[HSE06@PBE] indium gallium selenide InGaSe2, nanosheet, under an in-plane biaxial strain of +3%: ionization energy = 6.16 eV
[HSE06] WS2, sheet: ionization energy = 6.06 eV
[PBE] nickel bromide NiBr2, nanosheet: ionization energy = 6.03 eV
[r2SCAN] GeSe, nanosheet, under an in-plane biaxial strain of -1% (remark: doubtful): ionization energy = 6.00 eV
[PBE] Bi2Sb4Te9, nanosheet: ionization energy = 5.11 eV
[r²SCAN+D4] HAlO2, sheet, +1.2% uniaxial strain in its plane, at right angles to a shortest lattice vector: ionization energy = 6.10 eV
[PBEsol] Sn3SO6, sheet, on the lattice of Pb3SO6: ionization energy = 5.82 eV
[revTPSS] Zr3Se5S, sheet: ionization energy = 5.81 eV
[PBEsol] Sb, nanosheet: ionization energy = 4.77 eV
[MS2] zirconium tin sulfide ZrSnS4, nanosheet: ionization energy = 6.85 eV
[HSE06@PBE] Ge4NH4Cl, nanosheet (remark: doubtful): ionization energy = 5.08 eV
[PBE+D3(BJ)] BiSb3S6, nanosheet, under an in-plane biaxial strain of +1.6%: ionization energy = 5.91 eV
[rSCAN] H3OF, nanosheet: ionization energy = 9.36 eV
[PBE] BiSbSeTe2, sheet: ionization energy = 5.20 eV
[LDA] Zn4Se3Te, nanosheet (remark: doubtful): ionization energy = 5.47 eV
[HSE06] hafnium selenide HfSe2, nanosheet, keeping the HfS2 lattice: ionization energy = 5.57 eV
[PBE] GeInSbTe4, nanosheet (remark: doubtful): ionization energy = 5.26 eV
[PBE+D4] As2S3, sheet: ionization energy = 5.73 eV
[PW91] WSeTe, sheet (remark: doubtful): ionization energy = 4.66 eV
[PBEsol] bismuth iodide BiI3, nanosheet: ionization energy = 6.49 eV
[r2SCAN] hafnium tin sulfide HfSn3S8, nanosheet: ionization energy = 6.96 eV
[r2SCAN] WSSe, nanosheet, under an in-plane biaxial strain of -0.8% (remark: doubtful): ionization energy = 5.95 eV
[rev-vdW-DF2] Sn2Ge2SSe3, nanosheet, under an in-plane biaxial strain of +1% (remark: doubtful): ionization energy = 4.38 eV
[PBE] tin zinc oxide Sn3ZnO4, nanosheet (remark: doubtful): ionization energy = 5.32 eV